r2SCAN run on CuMgZn2Se4 (space group I-42m), at 300 K (remark: metallic, and in good metals electrons carry most of the heat; the lattice part leaves out scattering by electrons, so may be too high) finished: lattice contribution to the thermal conductivity along a within one grain of size 100 nm = 4.7 W m⁻¹ K⁻¹, single-grain lattice thermal conductivity κl (b axis, 100 nm grain) = 4.7 W m⁻¹ K⁻¹, intragranular κ_lat along the c axis (grain size 100 nm) = 4.4 W m⁻¹ K⁻¹
HSE06 + spin-orbit coupling run on CuPO₃ (space group R3̄), valence-band holes (remark: The holes are so heavy that they may hop rather than move in bands, which the calculation assumes) finished: Seebeck coefficient S at T = 900 K and doping concentration 1e+18 cm⁻³ = 872 μV/K, Seebeck coefficient S at T = 900 K and doping concentration 1e+19 cm⁻³ = 673 μV/K, Seebeck coefficient S at T = 900 K and doping concentration 1e+20 cm⁻³ = 475 μV/K, Seebeck coefficient S at T = 900 K and doping concentration 1e+21 cm⁻³ = 274 μV/K
r2SCAN and r2SCAN+rVV10 run on Pb₁₅TiO₁₇ (space group Pmm2) finished: highest polar longitudinal optical phonon frequency = 791 1/cm
r2SCAN run on Y(SeO₃)F (space group P2₁/c) finished: average self-force constant of Y = 222 N/m, average self-force constant of Se = 547 N/m, average self-force constant of O = 224 N/m, average self-force constant of F = 109 N/m